DFT results

ZrGeTeSe3 (Cmc21) | r2SCAN+rVV10 | Zr 4d orbital occupancy per atom 2.9 | Ge 4s orbital occupancy per atom 1.6 | barycentre of the filled part of the Ge 4s band referenced to the valence band edge E_v -8.13 eV | Ge 4p orbital occupancy per atom 2.4 | Te 5s orbital occupancy per atom 1.8 | barycentre of the filled part of the Te 5s band referenced to the valence band edge E_v -10.94 eV